First-principles data

Formula	Symmetry	Functional	Result
LiSrAuGe	P3m1	DFT-PBE	cell volume per atom 24 Å^3/atom
Rb₂Te₂	Pbam	HSE06 with spin-orbit coupling	calculated VBM–CBM gap 1.6 eV
Mn₃Cl₈	R-3m	r2SCAN+rVV10	theoretical density 3.00 g/cc; ΔE vs. competing phases 28 meV/atom; energy of cohesion 3.35 eV per atom; electronic DOS g(E_F) 0.75 per eV per atom
Y₆Se₁₁	Pm	DFT-r2SCAN	calculated VBM–CBM gap 0.4 eV